{"formula": "ordered Zr₀.₅Ti₀.₅GeSi", "sg": "F222, #22", "case": "neutral zirconium antisite on the germanium site, 36-atom cell, from the pure elements", "xc": "r²SCAN+SOC", "remark": "doubtful: it includes the strain energy of another functional's geometry", "defect formation energy [eV]": 0.66}
{"formula": "BiLi₂NbO₆", "sg": "R3̄, #148", "case": "(112̄0) slab, 10.4 Å film", "xc": "HSE03", "computed smallest direct gap [eV]": 2.098}
{"formula": "CaF₄Mg", "sg": "Pmmn, #59", "xc": "PET-MAD-S 1.6+D3(BJ) (machine-learned potential)", "energy of formation [eV per atom]": -3.98}
{"formula": "ordered PbTe₀.₂₅Se₀.₇₅", "sg": "Pm3̄m, #221", "case": "neutral hydrogen interstitial defect, 32-atom cell, from the pure elements", "xc": "AM05", "remark": "doubtful: it includes the strain energy of another functional's geometry", "defect formation energy [eV]": 1.29}